Calculated properties

HISS run on N on O's site in amorphous In-Ga-Zn oxide (In:Ga:Zn = 1:2:1), at an O site originally bonded to Ga at 1.82 Å, Ga at 1.90 Å, In at 2.20 Å (remark: a learned potential made the glass; not checked against measurements, and a related check on crystals missed; one site in one model) finished: transition level below conduction band (+1/-1) = 1.44 eV, transition level above valence band (+1/-1) = 2.28 eV
rev-vdW-DF2 run on reaction Ru(C2H5)Cp(CO)2* + O* → Ru(cyclo[CCHCHCHCH])(C2H5)(CO)2* + OH* on Ru(0001) precovered with 7.5 O per nm², 1.59 nm² cell (remark: this method missed its lab check on clean surfaces' barriers; an adsorbed state may be short-lived; a lower minimum lies just before the saddle) finished: activation barrier from the separately adsorbed reactants = 0.45 eV
transition-state theory on HSE06-D3(BJ)//r2SCAN+rVV10 run on dried amorphous SiO2 surface exposing strained Si sites (free OH density 1.4 nm⁻²), reaction C4H9S* → C4H8 + SH* at a full inhibitor layer of butanethiol (bound by BuSH → C4H9S* + H*; 0.7 per nm²), 1.45 nm² cell (remark: r2SCAN+rVV10 missed its lab check on layers' densities and losses; one patch of a glass that a learned potential made; the slab has a lower form) finished: Arrhenius activation energy of the forward reaction (250 °C) = 2.42 eV, log10 of the rate constant of the forward reaction in s⁻¹ (250 °C) = -8.9, log10 of the reverse rate constant in s⁻¹ (250 °C) = -3.0, log10 of the rate constant of desorption of the gaseous product in s⁻¹ (250 °C) = 12.4
r2SCAN with a full core hole run on a-InGaZnO4, O atom (neighbours Ga at 1.91 Å (which has 5 O), Zn at 2.11 Å (4 O), In at 2.12 Å (6 O), In at 2.44 Å (6 O)), defect-free, quenched sample 7, 1 eV broadening, energy scale calibrated to ZnO's measured peak (remark: such values missed their lab check; a learned potential made the glass) finished: onset of the O K-edge absorption (where the cross-section reaches 0.25 Mb) = 531.88 eV, centroid of the O K-edge absorption (over 528 to 548 eV) = 538.10 eV, peak energy of the O K-edge absorption (1st of 3 peaks) = 534.7 eV, peak energy of the O K-edge absorption (2nd of 3 peaks) = 536.7 eV, peak energy of the O K-edge absorption (3rd of 3 peaks) = 545.1 eV
RPBE//rev-vdW-DF2 run on OH on the Si-terminated C49-TiSi2(021) surface (a < c < b) (remark: the same calculation in rev-vdW-DF2 missed its lab check) finished: formation energy (against H2O(g) and H2(g)) = -0.90 eV
PBEsol run on Ta substituting for Co at the Σ11 (113)[1-10] symmetric tilt grain boundary in fluorite CoSi2, one solute atom per 0.94 nm² (remark: not checked against measurements; the fracture surfaces are metastable) finished: Rice-Wang change in the work of separation per solute atom (negative if embrittling) (solute at its most stable site on either fracture surface) = -0.81 eV
CCSD(T)//ωB97X-D3(BJ) run on gas-phase dissociative ionization e⁻ + GeMe(CF3) → GeMe + CF3⁺ + 2 e⁻ (remark: not checked against measurements) finished: thermochemical threshold energy at 0 K = 11.87 eV
harmonic transition-state theory on rev-vdW-DF2 run on surface reaction Al(CH3CH(CH2)CH3)3F(ads) → Al(CH3CH(CH2)CH3)2F(ads) + CH3CH(CH2)CH3(ads) on aluminum-terminated Al3Ti(110) (remark: this method missed its lab check on barriers; an earlier saddle may be higher; only an estimate, as no saddle converged) finished: log10 of the forward rate constant in s⁻¹ (200 °C) = 8.7, log10 of the forward rate constant in s⁻¹ (300 °C) = 9.5, log10 of the forward rate constant in s⁻¹ (400 °C) = 10.1, log10 of the backward rate constant in s⁻¹ (300 °C, per site at unit coverages) = 7.3
PBEsol + a wind-force scattering model run on Al3Ni [Pnma], jump of one host Al atom into a neighboring Al vacancy, 2.73 Å jump with fractional vector 0.16, 0.11, 0.5, from the 8d Al site to an equivalent one (remark: the same calculation in r2SCAN missed its lab check; the calculated sign isn't robust; its sign is often wrong in transition metals) finished: electron-wind coefficient K, the wind's effective charge times the resistivity (negative if pushed along the electron flow) (current along the jump) = -16 μΩ cm
rev-vdW-DF2//r2SCAN+rVV10 run on amorphous Al2O3 surface bearing 7.2 OH groups per nm², reaction O-H* + WF6 → O-WF5* + HF, 1.11 nm² cell (remark: not checked against measurements; one patch of a glass that a learned potential made; other bonds change too; the slab has a lower form) finished: reaction energy (from the separated reactants to the adsorbed products) = -0.86 eV, reaction energy (from the separated reactants to the separated products) = -0.17 eV, desorption energy of the gaseous product = 0.69 eV
RPBE//r2SCAN+rVV10 run on F/NiAl(110) with 4.3 F atoms nm⁻² adsorbed on the originally clean surface, 0.92 nm² cell (remark: a rebuilt layer, which a real surface needn't reach; r2SCAN+rVV10 missed its lab check on level shifts) finished: work function = 5.37 eV, change in work function from the unmodified surface = 0.75 eV
r2SCAN ΔSCF on r2SCAN+rVV10 geometries run on hydroxylated (-111) surface of monoclinic HfO2 with 2.3 terminal and 2.3 bridging OH groups per nm², surface Hf atom (bonded to 6 O, and to Cl of the adsorbate; 1.9 Å below the adsorbate-free surface's top heavy atom; one of 2 alike) beside the adsorbed product of the step O-H* + Si2Cl6 → O-Si(SiCl3)Cl2* + HCl (SiCl3 = trichlorosilyl), coverage 0.76 per nm² (remark: its lab check passed, but had no case like this; its calibration, in a metal, may not carry over; the product may have lower forms; less sure, as electrons probably drifted into a level that the hole pulls down; less sure for a transition metal in a compound) finished: core-level Hf 4f7/2 binding energy (from the vacuum level of the adsorbate-free surface, calibrated to one measured line) = 21.51 eV
HSE06 run on wurtzite GaN [P63mc], N on Ga's site, charge +1, spin 1/2, about C3v symmetry, nucleus: N with 3 N at 1.45 Å, part of the defect and with the most spin finished: net p spin on the atom (in its PAW sphere) = 0.367 electrons
HSE06 on r2SCAN geometries run on a-Ga2O3, O atom (bonded to 3 Ga at 1.91 to 2.02 Å), defect-free, quenched sample 2 (remark: such values missed their lab check; a learned potential made the glass) finished: quadrupole coupling C_Q of ¹⁷O = 5.62 MHz
ωB97X-D3(BJ) run on gaseous Te(OH)(OEt)⁺, doublet, cation of: ethoxo(hydroxo)tellurium finished: shortest Te-O distance (center to ligand) = 1.853 Å, longest Te-O distance (center to ligand) = 1.888 Å, O-Te-O angle = 98 degrees
HISS run on vacant O site near the boundary between non-crystalline Al2O3 and non-crystalline SiO2, 0.6 Å into the amorphous Al2O3 from interface 1, at a site bonded to 1 Al + 1 Si (remark: one site in one model; a metastable level in HSE06; the same calculation in HSE06 missed its lab check) finished: transition level above valence band of amorphous Al2O3 (+1/0) = 2.73 eV
r2SCAN run on diamond cubic silicon [Fd-3m], calcium at an interstitial site (Ca_{i}), in its lowest form at each charge finished: lowest principal value of the elastic dipole (positive if it expands the crystal) (charge +1, Fermi level at the valence band top) = 13.0 eV, middle principal value of the elastic dipole (positive if it expands the crystal) (charge +1, Fermi level at the valence band top) = 13.3 eV, highest principal value of the elastic dipole (positive if it expands the crystal) (charge +1, Fermi level at the valence band top) = 13.3 eV
rev-vdW-DF2 run on solid Zn2(C5H15N2Si)2(Et)2 (C5H15N2Si has SMILES CN(C)[N-][Si](C)(C)C), molecular crystal, space group P-1, 1 formula unit per primitive cell, an ordered model of a disordered crystal finished: mean Zn-C bond length = 1.972 Å, mean Zn-N bond length = 2.068 Å, shortest intermolecular N-H contact = 2.63 Å, shortest intermolecular H-H contact = 2.29 Å, shortest intermolecular C-H contact = 2.87 Å
CCSD(T)//PBE0-D3(BJ) run on gas-phase reaction Al(C2H5)2Cp → AlCp + CH3CH2CH2CH3 (remark: not checked against measurements) finished: reaction enthalpy at 298 K = 13.1 kJ/mol
CCSD(T)//ωB97X-D3(BJ) run on homogeneous gas reaction in which Hf(CH3O)4 and Si2H6 swap ligands to yield HfH(CH3O)3 and CH3OSiH2SiH3 (remark: not checked against measurements) finished: reaction enthalpy at 298 K = 83.8 kJ/mol
r2SCAN run on an O vacancy in a stack of amorphous HfO2 between Pt(111) electrodes, 9.4 Å from the electrode's outer plane at interface 1, in the amorphous HfO2, at a site bonded to 4 Hf, 9.9×10¹³ per cm² (remark: one site in one model) finished: charge state at the electrode's Fermi level = 2 e, number of Bader electrons that the electrode gains from the defect = 0.88, shortest distance across the vacancy, Hf-Hf = 3.68 Å
HSE06 run on Mg_Ga in free-standing monolayer GaSe (remark: such sites, shapes and spins missed their lab check) finished: net spin moment (charge -1) = 0.0 μB, distance from the Mg atom to its nearest neighbour, Se (charge -1) = 2.56 Å, Bader charge of the Mg atom (charge -1) = 1.58 e
PBE0-D3(BJ)//ωB97X-D3(BJ) run on gaseous CoCl2Br, name: bromodichlorocobalt (remark: not checked against measurements; not a one-electron transition, so may not be a spectrum's first strong band) finished: vertical electron affinity = 3.98 eV, anion vertical detachment energy = 4.66 eV
rev-vdW-DF2 run on Ir(C2H4)(CO)3 on Al/Ir-terminated IrAl(110) (remark: this method missed its lab check) finished: formation energy (against Ir(s), CH4(g), H2O(g) and H2(g)) = 5.16 eV
dielectric-dependent range-separated hybrid r2SCAN run on substitutional defect Sb_Mo in an unsupported 2H-MoS2 sheet one monolayer thick finished: highest stable charge = 1 e, lowest stable charge = -1 e
r2SCAN run on a Si dangling bond (backed by two C and one N) near the interface of nitrided SiO2 on 4H-SiC(11-20), 0.6 Å into the 4H-SiC from interface 2, total charge +1, reaction: Si-H + H on an anion → bare Si + H2 (remark: one path at one site in one model; the reactants have a lower arrangement; the same calculation in HSE06 missed its lab check) finished: forward barrier = 0.50 eV, reaction energy (final less initial state) = 0.19 eV
HSE06 run on HfO2 in the polar orthorhombic (Pca2₁) phase with anion-site N (3.12%) and compensating vacancies on 1.56% of the O sites, stress-free, Hf32O61N2 cell (remark: not checked against measurements) finished: lattice constant a = 5.240 Å, lattice constant b = 5.037 Å, lattice constant c = 5.079 Å
PBEsol run on interfacial Ni in the Cu(111)/Ti-TiN(111) coincidence interface (Ti-terminated TiN), one solute atom per 0.66 nm², matched at 4:3 surface cells, rotated by 30°, TiN strained by -2.4% and -2.4% (remark: the same calculation in r2SCAN missed its lab check; an idealized interface, with no sites tried inside the TiN; the conductor would break within itself first) finished: Rice-Wang change in the work of separation per solute atom (negative if embrittling) (solute on the TiN fracture surface) = 0.52 eV
r2SCAN run on germanium [Fd-3m], in uniaxial strain normal to (100), lateral lattice held finished: distance between the Ge-Ge neighbours that the load stretches most (at 15% tensile strain) = 2.589 Å, distance between the Ge-Ge neighbours that the load stretches most (at 18% tensile strain) = 2.616 Å, distance between the Ge-Ge neighbours that the load stretches most (at 21% tensile strain) = 2.643 Å, distance between the Ge-Ge neighbours that the load stretches most (at 24% tensile strain) = 2.671 Å, distance between the Ge-Ge neighbours that the load stretches most (at 27% tensile strain) = 2.700 Å, distance between the Ge-Ge neighbours that the load stretches most (at 30% tensile strain) = 2.728 Å
PBE0-D3(BJ) on r2SCAN+rVV10 geometries run on Si-rich a-SiN:H with 13 at.% H (Si52N56H16 model), reaction Si-N + H2O → Si-OH + H-N of one molecule with one Si-N bond, at one 1.73 Å bond picked as typical, with the attacked Si bonded to 1 H, 2 N and 1 Si, and the leaving N to 3 Si at angles of 108° and 127° to the bond (remark: the glass is a bond-switching model; the attacked bond doesn't fully break) finished: calculated gap of the cell at Γ (at the transition state) = 3.88 eV, calculated gap of the cell at Γ (in the product) = 3.84 eV
LDA run on Mg/Ta co-substituted wurtzite AlN with cation-site fractions of 16.7% Mg and 8.33% Ta, (0001) film at -2% biaxial strain, one quasi-random Al36Mg8Ta4N48 cell (remark: not checked against measurements) finished: lattice constant a = 3.100 Å, lattice constant c = 5.067 Å
PBEsol run on wurtzite GaN containing 16.7 at.% gadolinium relative to total cations, (0001) film at +3% biaxial strain, one quasi-random Ga40Gd8N48 cell, single domain (remark: not checked against measurements) finished: piezoelectric constant e33 = 1.77 C/m², piezoelectric constant e31 = -0.33 C/m², piezoelectric constant e15 = -0.15 C/m², piezoelectric constant e31,f of a clamped film = -1.03 C/m²